First-principles data

compound, case, method, remark, result
non-crystalline In-Ga oxide of metal composition In:Ga = 3:1, "In atom (bonded to 5 O; 2.49 Å from the defect) at interstitial H (charge -1; as a hydroxyl; nearest metals In at 2.5 Å, In at 2.5 Å, In at 2.6 Å, In at 2.8 Å and In at 3.2 Å)", HSE06 on r²SCAN geometries, "such values missed their lab check, which had only other elements; a learned potential made the glass; metals trap two of the electrons, and in HSE06 such forms are almost never as stable as charge +1; includes a lasting rearrangement of the glass", nuclear quadrupole interaction constant C_Q(¹¹⁵In) 348 MHz
non-crystalline In-Zn oxide of metal composition In:Zn = 5:1, "In atom (bonded to 5 O at 2.03 to 2.25 Å), sample 3, generated by quenching, no defect introduced", r2SCAN, "such values missed their lab check, which had only other elements; a learned potential made the glass", nuclear quadrupole interaction constant C_Q(¹¹⁵In) 288 MHz; quadrupolar asymmetry 0.68
a-InGaZnO4 model prepared by cooling at 3 K/ps, "In atom (bonded to 6 O; 3.88 Å from the defect) at an O vacancy holding two H (charge 0; as two H on metals; the missing O was bonded to 2 In and 2 Zn; nearest metals In at 2.0 Å, Zn at 2.0 Å, Zn at 2.2 Å, In at 2.7 Å and Ga at 3.3 Å)", LAK on r²SCAN geometries, "such values missed their lab check, which had only other elements; a learned potential made the glass; the sign means little, as η is near 1", nuclear quadrupole interaction constant C_Q(¹¹⁵In) 124 MHz
amorphous In-Zn oxide (In:Zn = 2:1), "In atom (bonded to 6 O at 2.12 to 2.41 Å), defect-free, quenched sample 8", HSE06 on r²SCAN geometries, "such values missed their lab check, which had only other elements; a learned potential made the glass; the sign means little, as η is near 1", nuclear quadrupole interaction constant C_Q(¹¹⁵In) 146 MHz
amorphous 2:3:1 indium-gallium-zinc oxide, "In atom (bonded to 5 O; 3.24 Å from the defect) at an O vacancy holding one H (charge -1; as H on metal; the missing O was bonded to 1 In, 1 Ga and 1 Zn; nearest metals In at 1.8 Å, Zn at 2.1 Å, Ga at 2.3 Å, In at 3.2 Å and In at 3.3 Å)", r2SCAN, "such values missed their lab check, which had only other elements; a learned potential made the glass; it may ionize in a larger cell; metals trap two of the electrons, and in HSE06 such forms are almost never as stable as charge +1; includes a lasting rearrangement of the glass", nuclear quadrupole interaction constant C_Q(¹¹⁵In) 139 MHz; quadrupolar asymmetry 0.88
amorphous 4:1:1 indium-gallium-zinc oxide, "In atom (bonded to 6 O; to 5 O without the defect; 3.90 Å from the defect) at an O vacancy with one H 2.5 Å away (charge -1; as H on metal; the missing O was bonded to 4 In; the metals nearest to the vacant site are In at 1.9 Å, In at 2.0 Å, In at 2.0 Å, In at 2.4 Å and In at 3.7 Å)", HSE06 on r²SCAN geometries, "such values missed their lab check, which had only other elements; a learned potential made the glass; the structure isn't a minimum in HSE06; it may ionize in a larger cell; metals trap two of the electrons, and in HSE06 such forms are almost never as stable as charge +1; includes a lasting rearrangement of the glass", nuclear quadrupole interaction constant C_Q(¹¹⁵In) -216 MHz
amorphous 2:1:2 indium-gallium-zinc oxide, "In atom (bonded to 4 O at 2.04 to 2.15 Å), sample 7, generated by quenching, no defect introduced", HSE06 on r²SCAN geometries, "such values missed their lab check, which had only other elements; a learned potential made the glass", nuclear quadrupole interaction constant C_Q(¹¹⁵In) 275 MHz
non-crystalline In-Zn oxide of metal composition In:Zn = 1:2, "In atom (with a share of the trapped electrons; neighbours O at 2.06, 2.07, 2.23 and 2.27 Å; nearest metal In at 2.66 Å; 2.91 Å from the defect) at interstitial H (charge -1; as a hydroxyl; nearest metals Zn at 2.4 Å, Zn at 2.5 Å, In at 2.9 Å, Zn at 3.0 Å and In at 3.1 Å)", LAK on r²SCAN geometries, "such values missed their lab check, which had only other elements; a learned potential made the glass; it may ionize in a larger cell; metals trap two of the electrons, and in HSE06 such forms are almost never as stable as charge +1; includes a lasting rearrangement of the glass; the sign means little, as η is near 1", nuclear quadrupole interaction constant C_Q(¹¹⁵In) -336 MHz; quadrupolar asymmetry 0.91
amorphous In-Ga oxide (In:Ga = 2:1), "In atom (bonded to 6 O; 3.77 Å from the defect) at an O vacancy (charge +2; the missing O was bonded to 1 In and 2 Ga; nearest metals Ga at 2.1 Å, Ga at 2.2 Å, In at 2.3 Å, Ga at 3.2 Å and In at 3.5 Å)", LAK on r²SCAN geometries, "such values missed their lab check, which had only other elements; a learned potential made the glass", nuclear quadrupole interaction constant C_Q(¹¹⁵In) 177 MHz
amorphous 5:1:6 indium-gallium-zinc oxide, "In atom (bonded to 5 O at 2.05 to 2.29 Å), sample 6, generated by quenching, no defect introduced", r2SCAN, "such values missed their lab check, which had only other elements; a learned potential made the glass; the sign means little, as η is near 1", nuclear quadrupole interaction constant C_Q(¹¹⁵In) 277 MHz; quadrupolar asymmetry 0.97
amorphous In-Ga-Zn oxide (In:Ga:Zn = 3:1:1), "In atom (bonded to 5 O; 3.84 Å from the defect) at an O vacancy holding one H (charge -1; as H on metal; the missing O was bonded to 2 In and 2 Zn; nearest metals Zn at 1.7 Å, In at 1.9 Å, Zn at 2.2 Å, In at 2.4 Å and Zn at 3.3 Å)", r2SCAN, "such values missed their lab check, which had only other elements; a learned potential made the glass; it may ionize in a larger cell; metals trap two of the electrons, and in HSE06 such forms are almost never as stable as charge +1", nuclear quadrupole interaction constant C_Q(¹¹⁵In) 180 MHz; quadrupolar asymmetry 0.34
a-In2O3, "In atom (bonded to 5 O; to 6 O without the defect; 3.70 Å from the defect) at interstitial H (charge +1; as a hydroxyl; nearest metals In at 2.6 Å, In at 2.7 Å, In at 2.7 Å, In at 2.9 Å and In at 2.9 Å)", HSE06 on r²SCAN geometries, "such values missed their lab check, which had only other elements; a learned potential made the glass", nuclear quadrupole interaction constant C_Q(¹¹⁵In) -164 MHz
amorphous 1:3:2 indium-gallium-zinc oxide, "In atom (with a share of the trapped electrons; neighbours O at 2.09, 2.18, 2.38 and 2.40 Å; nearest metal Zn at 2.88 Å; 1.54 Å from the defect) at an O vacancy (charge 0; the missing O was bonded to 1 In, 1 Ga and 2 Zn; nearest metals In at 1.5 Å, Zn at 1.8 Å, Ga at 2.0 Å, Zn at 2.5 Å and Ga at 3.6 Å)", LAK on r²SCAN geometries, "such values missed their lab check, which had only other elements; a learned potential made the glass", nuclear quadrupole interaction constant C_Q(¹¹⁵In) 300 MHz; quadrupolar asymmetry 0.80
amorphous 5:1:3 indium-gallium-zinc oxide, "In atom (bonded to 5 O; 3.30 Å from the defect) at an O vacancy holding one H (charge -1; as H on metal; the missing O was bonded to 2 In and 2 Zn; nearest metals Zn at 1.7 Å, Zn at 2.0 Å, In at 2.3 Å, In at 2.4 Å and Ga at 3.5 Å)", r2SCAN, "such values missed their lab check, which had only other elements; a learned potential made the glass; it may ionize in a larger cell; metals trap two of the electrons, and in HSE06 such forms are almost never as stable as charge +1", nuclear quadrupole interaction constant C_Q(¹¹⁵In) 236 MHz; quadrupolar asymmetry 0.88
amorphous 2:1:1 indium-gallium-zinc oxide, "In atom (bonded to 6 O; 3.12 Å from the defect) at an O vacancy (charge +2; the missing O was bonded to 2 In and 1 Ga; nearest metals In at 2.0 Å, In at 2.3 Å, Ga at 2.5 Å, In at 3.1 Å and In at 3.4 Å)", LAK on r²SCAN geometries, "such values missed their lab check, which had only other elements; a learned potential made the glass; includes a lasting rearrangement of the glass", nuclear quadrupole interaction constant C_Q(¹¹⁵In) -169 MHz
amorphous In-Zn oxide (In:Zn = 1:1), "In atom (bonded to 5 O; 2.95 Å from the defect) at an O vacancy holding two H (charge +2; as one H on metal and a hydroxyl; the missing O was bonded to 2 In and 2 Zn; nearest metals Zn at 1.9 Å, In at 2.1 Å, Zn at 2.6 Å, In at 3.0 Å and In at 3.6 Å)", LAK on r²SCAN geometries, "such values missed their lab check, which had only other elements; a learned potential made the glass", nuclear quadrupole interaction constant C_Q(¹¹⁵In) -104 MHz
non-crystalline In-Ga oxide of metal composition In:Ga = 1:5, "In atom (bonded to 5 O; 3.88 Å from the defect) at an O vacancy (charge +2; the missing O was bonded to 1 In and 2 Ga; nearest metals Ga at 1.9 Å, In at 2.2 Å, Ga at 2.3 Å, Ga at 3.2 Å and Ga at 3.3 Å)", LAK on r²SCAN geometries, "such values missed their lab check, which had only other elements; a learned potential made the glass; the sign means little, as η is near 1", nuclear quadrupole interaction constant C_Q(¹¹⁵In) 196 MHz
non-crystalline In-Ga oxide of metal composition In:Ga = 1:2, "In atom (bonded to 6 O at 2.08 to 2.45 Å), sample 5, generated by quenching, no defect introduced", HSE06 on r²SCAN geometries, "such values missed their lab check, which had only other elements; a learned potential made the glass", nuclear quadrupole interaction constant C_Q(¹¹⁵In) -276 MHz
amorphous In-Ga-Zn oxide (In:Ga:Zn = 3:1:2), "In atom (bonded to 6 O; 3.69 Å from the defect) at an O vacancy holding one H (charge -1; as H on metal; the missing O was bonded to 1 In and 2 Zn; nearest metals Zn at 1.8 Å, In at 1.9 Å, Zn at 1.9 Å, In at 3.1 Å and Ga at 3.5 Å)", LAK on r²SCAN geometries, "such values missed their lab check, which had only other elements; a learned potential made the glass; it may ionize in a larger cell; metals trap two of the electrons, and in HSE06 such forms are almost never as stable as charge +1", nuclear quadrupole interaction constant C_Q(¹¹⁵In) -253 MHz
amorphous 1:2:1 indium-gallium-zinc oxide, "In atom (bonded to 5 O; 3.28 Å from the defect) at an O vacancy (charge 0; the missing O was bonded to 1 In and 2 Ga; nearest metals Ga at 1.4 Å, Ga at 1.5 Å, In at 3.3 Å, In at 3.4 Å and Ga at 3.5 Å)", HSE06 on r²SCAN geometries, "such values missed their lab check, which had only other elements; a learned potential made the glass; includes a lasting rearrangement of the glass", nuclear quadrupole interaction constant C_Q(¹¹⁵In) 251 MHz
amorphous In-Ga-Zn oxide (In:Ga:Zn = 10:1:1), "In atom (neighbours O at 2.12, 2.14, 2.15, 2.18, 2.30 and 2.33 Å; nearest metal Zn at 2.93 Å; 3.96 Å from the defect) at an O vacancy (charge +2; the missing O was bonded to 4 In; nearest metals In at 2.1 Å, In at 2.2 Å, In at 2.5 Å, In at 2.7 Å and In at 3.0 Å)", r2SCAN, "such values missed their lab check, which had only other elements; a learned potential made the glass; includes a lasting rearrangement of the glass; the sign means little, as η is near 1", nuclear quadrupole interaction constant C_Q(¹¹⁵In) -63 MHz; quadrupolar asymmetry 0.94
non-crystalline In-Ga oxide of metal composition In:Ga = 1:1, "In atom (bonded to 5 O and 1 H; to 5 O without the defect; 2.04 Å from the defect) at interstitial H (charge -1; as H on metal; nearest metals Ga at 1.6 Å, In at 2.0 Å, Ga at 2.7 Å, In at 2.7 Å and Ga at 3.3 Å)", HSE06 on r²SCAN geometries, "such values missed their lab check, which had only other elements; a learned potential made the glass; usually not the lowest form at this charge", nuclear quadrupole interaction constant C_Q(¹¹⁵In) 194 MHz